First-principles data

La6BiSe3 (P21/m); DFT-HSE06; theoretical bandgap 0.0 eV
CuCd2GaTe4 (I-42m); the study of doping limits (r2SCAN+rVV10, against HSE06's band edges); depth of the n-type pinning level below the bottom of the conduction band 0.51 eV; p-type pinning energy relative to the VBM 0.19 eV
CsTe4Se2 (P1); G0W0 with spin-orbit coupling; theoretical bandgap 1.2 eV
In11TiW12O48 (Cmmm); r2SCAN+U; density 8.21 g/cm^3; formation energy ΔE_cp relative to the most competing phases 5 meV atom⁻¹
ZrSnO3 (R-3); DFT-r2SCAN; bulk elastic modulus 30 GPa
(100)-oriented La4GeSe3 surface (I4/mmm); DFT-r2SCAN; γ_surf 0.6 J/m²
(116)-oriented V4Ga2N surface (I41/amd); r2SCAN+rVV10; γ_surf 2.3 J/m²
(110)-oriented Rh16Pt7Ge surface (Cm); DFT-r2SCAN; γ_surf 2.3 J/m²
ordered Hg0.25Zn0.75Se (Pmn21); HSEsol; theoretical bandgap 1.6 eV
Cr3C2 (Pnma); DFT-r2SCAN; density 6.71 g/cm^3; E_coh 5.14 eV atom⁻¹; DOS at E_F 0.471 per eV per atom; vs experimental value: density 6.7 g/cm³ (298 K), cohesive energy 5.59 eV per atom (from measured formation heat and elemental cohesive energies)
LuY7Mo8F48 (R-3); r2SCAN+U; theoretical bandgap 5.0 eV
TmMn4Al8 (I4/mmm); DFT-r2SCAN; transport spin polarisation P_t (negative for minority spin) 0.00 %; minimum directional plasma frequency 2.31 eV; largest principal plasma frequency 3.14 eV; ρ_0λ 28.3 10⁻¹⁶ Ω m²; resistivity–mean free path product along the most favorable axis 19.3 10⁻¹⁶ Ω m²; resistivity–mean free path product along the least favorable axis 36.9 10⁻¹⁶ Ω m²